First-principles data

Calculations on an ordered monolayer of the thiol C12H26S (R-SH → RS* + ½ H2, R = dodecyl) on Ag(111) (clean surface) (3.97 molecules per nm², 2 per cell) with BEEF-vdW on rev-vdW-DF2 geometries (remark: not checked against measurements; without the metal adatoms that real thiolates bind) yield a monolayer formation energy per molecule from the uncoated substrate and the vapor (negative values favorable) of -0.98 eV. With r²SCAN+rVV10 on rev-vdW-DF2 geometries, we obtain for an ordered monolayer of the carboxylic acid C12H24O2 (R-COOH → RCOO* + H*, R = undecyl, H* on a surface anion) on bare Cu2O(111) (4.84 molecules per nm², 3 per cell) (remark: not checked against measurements; a non-stoichiometric surface may be more stable; not every molecule is bonded to the surface; protons moved, so the layer isn't quite the equation's product; includes a rearrangement of the surface) a monolayer formation energy per molecule from the uncoated substrate and the vapor (negative values favorable) of -2.22 eV. With r²SCAN+rVV10 on rev-vdW-DF2 geometries, we obtain for an ordered monolayer of the phosphonic acid C12H27O3P (R-PO(OH)2 → RPO3* + H2, R = dodecyl) on Co(0001) (clean surface) (3.17 molecules per nm², 1 per cell) (remark: not checked against measurements) a monolayer formation energy per molecule from the uncoated substrate and the vapor (negative values favorable) of -2.21 eV and a work function of the surface without the monolayer of 5.11 eV. With BEEF-vdW on rev-vdW-DF2 geometries, we obtain for an ordered monolayer of the phosphonic acid C12H27O3P (R-PO(OH)2 → RPO3H* + ½ H2, R = dodecyl) on Ta(110) (clean surface) (4.35 molecules per nm², 1 per cell) (remark: not checked against measurements) a monolayer formation energy per molecule from the uncoated substrate and the vapor (negative values favorable) of -3.50 eV and a work function of the surface without the monolayer of 5.01 eV. With rev-vdW-DF2, we obtain for an ordered monolayer of the thiol C18H38S (R-SH → RS* + H*, R = octadecyl, H* on a surface anion) on (-111) face of bare monoclinic HfO2 (2.29 molecules per nm², 1 per cell) (remark: not checked against measurements) a monolayer formation energy per molecule from the uncoated substrate and the vapor (negative values favorable) of -3.00 eV and a reaction energy per unit area relative to the uncoated surface and gas-phase molecules (negative = favorable) of -6.9 eV/nm². With rev-vdW-DF2, we obtain for an ordered monolayer of the sulfonic acid C8H18O3S (R-SO3H → RSO3* + ½ H2, R = octyl) on Ru(0001) (clean surface) (3.97 molecules per nm², 1 per cell) (remark: not checked against measurements) a monolayer formation energy per molecule from the uncoated substrate and the vapor (negative values favorable) of -2.35 eV, a reaction energy per unit area relative to the uncoated surface and gas-phase molecules (negative = favorable) of -9.3 eV/nm² and a work function of the surface without the monolayer of 5.35 eV. With BEEF-vdW on rev-vdW-DF2 geometries, we obtain for an ordered monolayer of the carboxylic acid C12H25NO2 (R-COOH → RCOO* + ½ H2, R = 11-aminoundecyl) on Cu(111) (clean surface) (4.55 molecules per nm², 1 per cell) (remark: not checked against measurements) a monolayer formation energy per molecule from the uncoated substrate and the vapor (negative values favorable) of -1.22 eV and a work function of the surface without the monolayer of 4.98 eV. Calculations on an ordered monolayer of the carboxylic acid C19H38O2 (R-COOH → RCOO* + H*, R = octadecyl, H* on a surface anion) on bare monoclinic ZrO2(-111) (2.25 molecules per nm², 1 per cell) with BEEF-vdW on rev-vdW-DF2 geometries (remark: not checked against measurements) yield a monolayer formation energy per molecule from the uncoated substrate and the vapor (negative values favorable) of -3.00 eV. Calculations on an ordered monolayer of the sulfonic acid C18H38O3S (R-SO3H → RSO3* + H*, R = octadecyl, H* on a surface anion) on clean anatase TiO2(101) surface (5.17 molecules per nm², 2 per cell) with BEEF-vdW on rev-vdW-DF2 geometries (remark: not checked against measurements) yield a monolayer formation energy per molecule from the uncoated substrate and the vapor (negative values favorable) of -2.08 eV. With r²SCAN+rVV10 on rev-vdW-DF2 geometries, we obtain for an ordered monolayer of the thiol C7H8S (R-SH → RS* + ½ H2, R = benzyl) on W(110) (clean surface) (3.54 molecules per nm², 1 per cell) (remark: not checked against measurements) a monolayer formation energy per molecule from the uncoated substrate and the vapor (negative values favorable) of -3.11 eV and a work function of the surface without the monolayer of 5.02 eV. With BEEF-vdW on rev-vdW-DF2 geometries, we obtain for an ordered monolayer of the phosphonic acid C12H27O3P (R-PO(OH)2 → RPO3H* + ½ H2, R = dodecyl) on Mo(110) (clean surface) (3.58 molecules per nm², 1 per cell) (remark: not checked against measurements) a monolayer formation energy per molecule from the uncoated substrate and the vapor (negative values favorable) of -2.91 eV and a work function of the surface without the monolayer of 4.79 eV. Calculations on an ordered monolayer of the amine C12H27N (R-NH2 → RNH2*, R = dodecyl) on adsorbate-free TiN(100) (3.74 molecules per nm², 1 per cell) with r²SCAN+rVV10 on rev-vdW-DF2 geometries (remark: not checked against measurements) yield a monolayer formation energy per molecule from the uncoated substrate and the vapor (negative values favorable) of -1.93 eV and a work function of the surface without the monolayer of 2.80 eV. Calculations on an ordered monolayer of the alkene C20H40 (Si-H* + R-CH=CH2 → Si-CH2CH2R*, R = octadecyl) on (111)-oriented silicon passivated with one hydrogen atom on each topmost atom (3.91 molecules per nm², 2 per cell) with rev-vdW-DF2 (remark: not checked against measurements) yield a monolayer formation energy per molecule from the uncoated substrate and the vapor (negative values favorable) of -2.88 eV and a reaction energy per unit area relative to the uncoated surface and gas-phase molecules (negative = favorable) of -11.2 eV/nm². With BEEF-vdW on rev-vdW-DF2 geometries, we obtain for an ordered monolayer of the silanetriol C11H26O3Si (O-H* + R-Si(OH)3 → O-Si(OH)2R* + H2O, R = undecyl) on α-quartz SiO2(0001) with 9.7 geminal silanols per nm² (4.87 molecules per nm², 1 per cell) (remark: not checked against measurements; the silanes aren't cross-linked; includes a rearrangement of the surface) a monolayer formation energy per molecule from the uncoated substrate and the vapor (negative values favorable) of -0.64 eV. Calculations on an ordered monolayer of the thiol C18H38S (R-SH → RS* + H*, R = octadecyl, H* on a surface anion) on adsorbate-free AlN(10-10) (3.24 molecules per nm², 1 per cell) with rev-vdW-DF2 (remark: not checked against measurements) yield a monolayer formation energy per molecule from the uncoated substrate and the vapor (negative values favorable) of -4.43 eV and a reaction energy per unit area relative to the uncoated surface and gas-phase molecules (negative = favorable) of -14.3 eV/nm². With rev-vdW-DF2, we obtain for an ordered monolayer of the phosphonic acid C6H7O3P (R-PO(OH)2 → RPO3H* + H*, R = phenyl, H* on a surface anion) on bare α-Al2O3(0001) (5.11 molecules per nm², 2 per cell) (remark: not checked against measurements; protons moved, so the layer isn't quite the equation's product; includes a rearrangement of the surface) a monolayer formation energy per molecule from the uncoated substrate and the vapor (negative values favorable) of -3.72 eV and a reaction energy per unit area relative to the uncoated surface and gas-phase molecules (negative = favorable) of -19.0 eV/nm².